DFT results

rhombohedral MgCd3S2Se2 (space group R3m, no. 160), Ag on the Mg site (Ag_{Mg}), site fraction 1/4 | r2SCAN+D4 (remark: doubtful: the moment doesn't fit the electron count, so bands are partly filled on this k-mesh) | total magnetic moment per cell: 0.556 μ_B | highest spin magnetic moment among all atomic sites: 0.142 μ_B
tetragonal GeSiO4 (space group P-421m, no. 113), neutral Si vacancy (V_{Si}), 24-atom host supercell | PBEsol (remark: doubtful: the moment doesn't fit the electron count, so bands are partly filled on this k-mesh) | total magnetic moment per cell: 3.641 μ_B | highest spin magnetic moment among all atomic sites: 0.498 μ_B